Computed values

Formula; Symmetry; Case; Method; Remark; Result
a-InGaZnO4 (6.9 OH/nm²); -; reaction O-H* + HfCl4 → O-HfCl3* + HCl, 1.16 nm² cell; rev-vdW-DF2//r2SCAN+rVV10; "not checked against measurements; one patch of a glass that a learned potential made; the slab has a lower form"; "final-state energy with products adsorbed, relative to reactants at infinite separation -1.58 eV; reaction energy including product desorption, relative to the separated reactants -1.16 eV; energy of desorption of the volatile product 0.42 eV"
amorphous InGaZnO_x (In/Ga/Zn molar ratio 1/3/2); -; "Zn atom (neighbours O at 1.90, 1.91, 2.05 and 2.11 Å; nearest metal Ga at 2.69 Å; 1.44 Å from the defect) at an O vacancy (charge +1; the missing O was bonded to 2 Ga and 2 Zn; nearest metals Zn at 1.4 Å, Ga at 1.8 Å, Zn at 2.3 Å, Ga at 2.3 Å and Ga at 3.4 Å)"; LAK on r2SCAN geometries; "not checked against measurements; a learned potential made the glass; the isotropic part lacks core polarization; this form is never the stable one in HSE06"; "isotropic ⁶⁷Zn hyperfine coupling constant 47.4 MHz; ⁶⁷Zn hyperfine tensor eigenvalue closest to zero 37.0 MHz; zinc-67 principal hyperfine parameter A of intermediate magnitude 41.2 MHz; principal value of A(⁶⁷Zn) with the largest magnitude 64.0 MHz"
free-standing Hf0.5Zr0.5O2 slab (parent phase: polar orthorhombic Pca21, orientation: (100), cation layers: 6); -; polar axis c, Hf and Zr in alternate planes, with 2 × (O added as a peroxide) on each face per 26 Å² cell; r2SCAN on r2SCAN+rVV10 geometries; not checked against measurements; "surface energy (mean of both faces, relative to the crystal and free O2 at 0 K) 2.1 J m⁻²; formation energy relative to monoclinic P21/c bulk and gas-phase O2 at 0 K 617.1 meV per cation; bulk energy difference ΔE, parent phase minus monoclinic (P21/c) phase 54.6 meV per cation; peroxide formation energy per added O, referenced to the clean slab and O2 (negative = exothermic) 0.413 eV; electron potential energy in vacuum outside the positive polar surface minus that outside the negative one -0.15 eV"
amorphous In-Ga-Zn oxide (In:Ga:Zn = 1:3:6); -; "O atom (bonded to 1 In, 1 Ga and 2 Zn; 3.09 Å from the defect) at an O vacancy (charge 0; the missing O was bonded to 1 Ga and 2 Zn; nearest metals Zn at 1.6 Å, Ga at 1.6 Å, Zn at 2.2 Å, Zn at 2.6 Å and Ga at 3.3 Å)"; HSE06 on r2SCAN geometries; "such values missed their lab check; a learned potential made the glass"; C_Q (e²qQ/h) of ¹⁷O -2.71 MHz
AlCl3 adsorbed on bare CoSi2(111), ending in a Si-Co-Si trilayer; -; coverage 0.91 per nm², intact; rev-vdW-DF2; not checked against measurements; adsorption energy using one-half the total energy of free Al2Cl6 as the zero -0.90 eV
hexagonal vanadium disilicide (VSi2); P6_222; randomly placed V vacancies, 3.2 per 100 lattice sites, or 10% of the V sites, atoms at rest, averaged over directions; LDA + Kubo-Greenwood on PBEsol geometries; "not checked against measurements; the host has few or slow carriers, so it may be off severalfold"; "electrical resistivity in the T → 0 limit 196 micro-ohm cm; residual electrical resistivity normalized by defect concentration 62 μΩ cm per % of sites"
Ni5Al3; Cmmm; -; RPBE//rev-vdW-DF2; -; ΔH_f(298 K), harmonic approximation -0.543 eV/atom
surface Si vacancy on Si-terminated PdSi(011) (MnP structure); -; ideal cut, lowest-energy termination; r2SCAN meta-GGA; "not checked against measurements; this ideal face wouldn't be stable in equilibrium"; "Vineyard hopping prefactor ν across [100] 50 THz; modulus of the imaginary normal-mode frequency at the saddle-point configuration, across [100] 1.8 THz"
a-SiO2 (4.1 OH/nm²); -; "reaction [C7H17NO2Si]H* + Hf(NMe2)4 → [C7H17NO2Si]Hf(NMe2)3* + HNMe2 (Hf(NMe2)4 = tetrakis(dimethylamido)hafnium) at a full inhibitor layer of (3-aminopropyl)triethoxysilane (bound by APTES + H* → SiC7H18NO2* + C2H6O; 1.4 per nm²), less one molecule per cell,, 1.45 nm² cell"; HSE06-D3(BJ)//r2SCAN+rVV10; "not checked against measurements; one patch of a glass that a learned potential made; the slab has a lower form"; TS energy relative to separated reactants -0.28 eV
bare Si(100), with buckled dimers (p(2×2)) versus dried amorphous SiO2, with strained, exposed Si and 1.4 free OH per nm²; -; initial uptake of Si2H6 with no inhibitor, precursor at 10 Pa; transition-state theory on optB88-vdW//r2SCAN+rVV10 (no better than guessing on published processes); "r2SCAN+rVV10 missed its lab check on sticking probabilities; first steps on ideal surfaces, not a film's selectivity; one patch of a glass that a learned potential made; the limits are for a further step that takes 1 s or no time; the slab has a lower form; this approach missed its lab check on selectivity; uptake on dried SiO2 may be too low"; "lower limit of the log10 uptake rate ratio (bare Si to dried SiO2) at 500 °C 0.6; lower limit of the log10 uptake rate ratio (bare Si to dried SiO2) at 600 °C 0.6; upper bound of the log10 uptake rate on bare silicon relative to dried SiO2 at 500 °C 4.8; upper bound of the log10 uptake rate on bare silicon relative to dried SiO2 at 600 °C 5.7"
a 2-atom Ni cluster on monolayer MoS2; -; lowest form found, unreacted with the surface; r2SCAN+rVV10; this method missed its lab check; "energy released per atom when isolated adatoms aggregate into the cluster (positive if exothermic) 0.03 eV; energy cost of splitting off one atom as an isolated adatom 0.06 eV; per-atom energy with the bulk metal as zero 1.55 eV; cluster binding energy per atom with respect to atoms in vacuum (> 0 if bound) 3.30 eV"
isolated system of one neutral titanium atom and one neutral gallium atom; -; lowest electronic state found, relative to the separate atoms; scalar-relativistic PBE0; not checked against measurements; "energy relative to the separated atoms at R = 0.25 Å 7469.0 eV; energy relative to the separated atoms at R = 0.3 Å 4831.0 eV; energy relative to the separated atoms at R = 0.35 Å 3304.6 eV; energy relative to the separated atoms at R = 0.4 Å 2361.9 eV; energy relative to the separated atoms at R = 0.45 Å 1672.2 eV; energy relative to the separated atoms at R = 0.5 Å 1181.2 eV"